## TiNbP2 (P-3m1)
PBEsol results
bulk modulus K: 167 GPa